Computed values

| Compound | System | Theory | Remark | Energy of the segregated solute minus that of the solute on a substitutional site in bulk RuAl [eV] |
|---|---|---|---|---|
| Si-for-Al substitution at the Σ5 (310)[001] symmetric tilt grain boundary in RuAl of CsCl type | substituting for Al 2.5 Å from the boundary plane, one solute atom per 0.84 nm² | DFT (r2SCAN) | not checked against measurements | -0.28 |